Simulation summary

| formula | system | functional | remark | segregation energy from a substitutional site in bulk Rh (negative if bound) (most stable site) [eV] |
|---|---|---|---|---|
| magnesium at the Σ7 (321)[1̄11] symmetric tilt grain boundary in fcc rhodium | one solute atom per 0.81 nm² | RPBE | the same calculation in r2SCAN missed its lab check | -0.19 |